{"compound": "a single Sb adatom at a B step (with a triangular microfacet) of Ag(111)", "method": "transition-state theory on RPBE with r²SCAN+rVV10's prefactor", "remark": "the same calculation in r2SCAN+rVV10 missed its lab check on barriers", "ledge-diffusion hop rate per path along the step bottom at 25 °C [s⁻¹]": 1.6e+06, "ledge-diffusion hop rate per path along the step bottom at 100 °C [s⁻¹]": 2.6e+07, "ledge-diffusion hop rate per path along the step bottom at 250 °C [s⁻¹]": 6.1e+08, "ledge-diffusion hop rate per path along the step bottom at 400 °C [s⁻¹]": 3.5e+09}
{"compound": "Sn adatom at a close-packed V(110) step", "method": "transition-state theory on RPBE with PBEsol's prefactor", "remark": "the same calculation in r2SCAN+rVV10 missed its lab check on barriers", "ledge-diffusion hop rate per path along the step bottom at 25 °C [s⁻¹]": 6e+08, "ledge-diffusion hop rate per path along the step bottom at 100 °C [s⁻¹]": 3e+09, "ledge-diffusion hop rate per path along the step bottom at 250 °C [s⁻¹]": 1.9e+10, "ledge-diffusion hop rate per path along the step bottom at 400 °C [s⁻¹]": 5.3e+10}
{"compound": "a single Al adatom at a B step (with a triangular microfacet) of Os(0001)", "method": "transition-state theory on r²SCAN+rVV10", "remark": "this method missed its lab check on barriers", "ledge-diffusion hop rate per path along the step bottom at 25 °C [s⁻¹]": 1e+09, "ledge-diffusion hop rate per path along the step bottom at 100 °C [s⁻¹]": 5e+09, "ledge-diffusion hop rate per path along the step bottom at 250 °C [s⁻¹]": 3.1e+10, "ledge-diffusion hop rate per path along the step bottom at 400 °C [s⁻¹]": 8.5e+10}
{"compound": "a single Ag adatom at a B step (with a triangular microfacet) of Mg(0001)", "method": "transition-state theory on r²SCAN+rVV10", "remark": "this method missed its lab check on barriers; the adatom is metastable, as it's lower once it enters or rearranges the surface", "ledge-diffusion hop rate per path along the step bottom at 25 °C [s⁻¹]": 6.7e+07, "ledge-diffusion hop rate per path along the step bottom at 100 °C [s⁻¹]": 5e+08, "ledge-diffusion hop rate per path along the step bottom at 250 °C [s⁻¹]": 4.9e+09, "ledge-diffusion hop rate per path along the step bottom at 400 °C [s⁻¹]": 1.8e+10}